Calculated properties

Q: What does r2SCAN meta-GGA give for the Σ25(430)[001] symmetric tilt GB in fcc Au (remark: not checked against measurements; may depend on the cell's size)?
A: The work of separation relative to the crystal's relaxed free surfaces is 1.94 J/m².